TeSeO4 in Pmc21 was studied in evGW@r2SCAN, where its onset of strong absorption (10 per μm) equals 5.981 eV, its reflectance at 589 nm equals 11.46 %, its refractive index at 589 nm equals 2.023, its extinction coefficient at 589 nm equals 0.000, its refractive index at 193 nm equals 3.085 and its extinction coefficient at 193 nm equals 0.787.
tetragonal ZnSe in #136 was studied in HSE06, where its onset of strong absorption (10 per μm) equals 4.045 eV, its reflectance at 589 nm equals 17.96 %, its refractive index at 589 nm equals 2.471, its extinction coefficient at 589 nm equals 0.000, its refractive index at 193 nm equals 2.502 and its extinction coefficient at 193 nm equals 1.646. As measured, ZnSe (F-43m) has a refractive index of 2.61 (at 600 nm).
orthorhombic MoSSe in #58 was studied in B3PW91, where its onset of strong absorption (10 per μm) equals 2.622 eV, its reflectance at 589 nm equals 33.95 %, its refractive index at 589 nm equals 3.792, its extinction coefficient at 589 nm equals 0.000, its refractive index at 193 nm equals 2.512 and its extinction coefficient at 193 nm equals 2.787.
Within MN15, tetragonal Sr2BaBN3 in #123 is found to have an onset of strong absorption (10 per μm) of 3.175 eV, a reflectance at 589 nm of 14.85 %, a refractive index at 589 nm of 2.254, an extinction coefficient at 589 nm of 0.003, a refractive index at 193 nm of 1.976 and an extinction coefficient at 193 nm of 1.006.
orthorhombic ordered Hf0.5Zr0.5O2 in #31 was studied in HSE06, where its onset of strong absorption (10 per μm) equals 6.108 eV, its reflectance at 589 nm equals 15.31 %, its refractive index at 589 nm equals 2.286, its extinction coefficient at 589 nm equals 0.000, its refractive index at 193 nm equals 3.135 and its extinction coefficient at 193 nm equals 0.304.
monoclinic PdSiS3 in #12 was studied in rev-vdW-DF2, where its onset of strong absorption (10 per μm) equals 1.826 eV, its reflectance at 589 nm equals 31.81 %, its refractive index at 589 nm equals 3.429, its extinction coefficient at 589 nm equals 0.708, its refractive index at 193 nm equals 2.121 and its extinction coefficient at 193 nm equals 1.661.
Within GGA-PBEsol, monoclinic Na10CuAgAs4 in #10 is found to have an onset of strong absorption (10 per μm) of 1.495 eV, a reflectance at 589 nm of 37.38 %, a refractive index at 589 nm of 3.467, an extinction coefficient at 589 nm of 1.481, a refractive index at 193 nm of 0.787 and an extinction coefficient at 193 nm of 1.623.
Within HSEsol, monoclinic Zn2SnSe3S in #8 is found to have an onset of strong absorption (10 per μm) of 2.755 eV, a reflectance at 589 nm of 22.22 %, a refractive index at 589 nm of 2.771, an extinction coefficient at 589 nm of 0.171, a refractive index at 193 nm of 2.283 and an extinction coefficient at 193 nm of 1.818.
monoclinic Hg2Be3Se3Te2 in #8 was studied in rSCAN, where its onset of strong absorption (10 per μm) equals 2.255 eV, its reflectance at 589 nm equals 29.94 %, its refractive index at 589 nm equals 3.387, its extinction coefficient at 589 nm equals 0.305, its refractive index at 193 nm equals 2.117 and its extinction coefficient at 193 nm equals 2.329.
Within r²SCAN, Mg5BeS3Te3 in Cm is found to have an onset of strong absorption (10 per μm) of 3.990 eV, a reflectance at 589 nm of 16.76 %, a refractive index at 589 nm of 2.386, an extinction coefficient at 589 nm of 0.000, a refractive index at 193 nm of 2.242 and an extinction coefficient at 193 nm of 2.025.
tetragonal Li2AgPSe4 in #121 was studied in HSE06, where its onset of strong absorption (10 per μm) equals 3.027 eV, its reflectance at 589 nm equals 18.23 %, its refractive index at 589 nm equals 2.490, its extinction coefficient at 589 nm equals 0.000, its refractive index at 193 nm equals 2.131 and its extinction coefficient at 193 nm equals 0.902.
monoclinic Lu4Te3S3O in #5 was studied in r²SCAN, where its onset of strong absorption (10 per μm) equals 1.877 eV, its reflectance at 589 nm equals 34.26 %, its refractive index at 589 nm equals 3.452, its extinction coefficient at 589 nm equals 1.089, its refractive index at 193 nm equals 2.083 and its extinction coefficient at 193 nm equals 1.882.
orthorhombic Bi2SiO5 in #36 was studied in r²SCAN, where its onset of strong absorption (10 per μm) equals 4.824 eV, its reflectance at 589 nm equals 14.44 %, its refractive index at 589 nm equals 2.225, its extinction coefficient at 589 nm equals 0.000, its refractive index at 193 nm equals 2.580 and its extinction coefficient at 193 nm equals 1.299.
Within HSE06, KHS in Pmc21 is found to have an onset of strong absorption (10 per μm) of 5.982 eV, a reflectance at 589 nm of 5.177 %, a refractive index at 589 nm of 1.589, an extinction coefficient at 589 nm of 0.000, a refractive index at 193 nm of 2.049 and an extinction coefficient at 193 nm of 0.258.
Within PBE0, MgAg2SnSe4 in C2 is found to have an onset of strong absorption (10 per μm) of 2.948 eV, a reflectance at 589 nm of 22.03 %, a refractive index at 589 nm of 2.769, an extinction coefficient at 589 nm of 0.029, a refractive index at 193 nm of 2.233 and an extinction coefficient at 193 nm of 1.343.
CuAu-ordered CuInS2 in #115 was studied in HSE06, where its onset of strong absorption (10 per μm) equals 2.516 eV, its reflectance at 589 nm equals 22.63 %, its refractive index at 589 nm equals 2.786, its extinction coefficient at 589 nm equals 0.264, its refractive index at 193 nm equals 2.452 and its extinction coefficient at 193 nm equals 1.479. Experimentally, CuInS2 (chalcopyrite, I-42d) has a refractive index of 2.6.
Al-site Ga (GaAl) (site 2 of 2) in orthorhombic BaAl4O7 in #31 (6.25% Ga) was studied in r²SCAN, where its onset of strong absorption (10 per μm) equals 6.303 eV, its reflectance at 589 nm equals 6.574 %, its refractive index at 589 nm equals 1.690, its extinction coefficient at 589 nm equals 0.000, its refractive index at 193 nm equals 2.050 and its extinction coefficient at 193 nm equals 0.178.
Within GGA-PBEsol, cubic Li2Cu6ZrTiTe8 in #216 is found to have an onset of strong absorption (10 per μm) of 1.719 eV, a reflectance at 589 nm of 41.03 %, a refractive index at 589 nm of 4.021, an extinction coefficient at 589 nm of 1.436, a refractive index at 193 nm of 1.904 and an extinction coefficient at 193 nm of 1.968.
Within GGA-PBEsol, orthorhombic Na3AsS4 in #31 is found to have an onset of strong absorption (10 per μm) of 2.848 eV, a reflectance at 589 nm of 14.91 %, a refractive index at 589 nm of 2.258, an extinction coefficient at 589 nm of 0.000 and a refractive index at 193 nm of 1.852.
NaCuTiF6 in P312 was studied in HSE06, where its onset of strong absorption (10 per μm) equals 2.584 eV, its reflectance at 589 nm equals 7.115 %, its refractive index at 589 nm equals 1.728, its extinction coefficient at 589 nm equals 0.000 and its refractive index at 193 nm equals 1.625.
Within SCAN, InTaO4 in I41md is found to have an onset of strong absorption (10 per μm) of 4.440 eV, a reflectance at 589 nm of 15.00 %, a refractive index at 589 nm of 2.264, an extinction coefficient at 589 nm of 0.000, a refractive index at 193 nm of 1.798 and an extinction coefficient at 193 nm of 1.366.
Within HSE06, rhombohedral Pb2HfZrO6 in #148 is found to have an onset of strong absorption (10 per μm) of 4.400 eV, a reflectance at 589 nm of 15.88 %, a refractive index at 589 nm of 2.325, an extinction coefficient at 589 nm of 0.000, a refractive index at 193 nm of 3.028 and an extinction coefficient at 193 nm of 1.506.
Within r²SCAN, orthorhombic LuScInF7 in #71 is found to have an onset of strong absorption (10 per μm) of 4.798 eV, a reflectance at 589 nm of 6.799 %, a refractive index at 589 nm of 1.705, an extinction coefficient at 589 nm of 0.000, a refractive index at 193 nm of 1.026 and an extinction coefficient at 193 nm of 0.540.
orthorhombic Sn2Pb3STe4 in #44 was studied in GGA-PBEsol, where its onset of strong absorption (10 per μm) equals 0.915 eV, its reflectance at 589 nm equals 68.32 %, its refractive index at 589 nm equals 4.390, its extinction coefficient at 589 nm equals 5.135, its refractive index at 193 nm equals 1.199 and its extinction coefficient at 193 nm equals 1.871.